DFT results

With r2SCAN+SOC, we obtain for K2CO3 in P63/mmc a valence spin splitting of 0.00 meV, a valence spin splitting coefficient α of 0.00 eV Å, a conduction spin splitting of 0.00 meV and a conduction spin splitting coefficient α of 0.00 eV Å.
With r²SCAN, we obtain for Zn3AuZr2 in Fmmm a volume of 17 Å³ per atom.